1. GaAlB2N4 (Cm), (010) surface, 4.2 Å film: DFT (PBE) VBM depth below vacuum 5.5 eV
2. Al3GaSbAs3 (R3m): DFT (PBE) heat of formation -0.4 eV per atom
3. trigonal W2CO(11-20) surface (P3m1), film 8.8 angstroms in thickness: DFT (r2SCAN) work function 4.6 eV
4. In3GaSe3S (P3m1), neutral Se-on-S antisite, 32-atom cell, from the pure elements: r²SCAN+D3(BJ) formation energy 0.2 eV
5. monoclinic Ti3SeS2(010) surface (Cm), film 4.9 angstroms in thickness: DFT (PBEsol) work function 4.0 eV
6. rhombohedral Sn2SSe(11-20) surface (R-3m), film 6.3 angstroms in thickness: PET-MAD-S 1.6 (machine-learned potential) specific surface energy 0.5 J m-2
7. orthorhombic Mg3SSeTe(100) surface (Imm2), film 6.4 angstroms in thickness: DFT (PBEsol) conduction band minimum below the vacuum level 3.3 eV
8. orthorhombic Ge (Cmcm): DFT (PBEsol) lattice constant a 4.019 Å, length of lattice vector b 11.18 Å, length of lattice vector c 13.23 Å, density ρ 4.871 g/cm³, mean NN distance 2.448 Å, shortest distance between non-H atoms 2.446 Å [observed: Ge (Fd-3m): density = 5.33 g/cm³ (300 K, intrinsic)]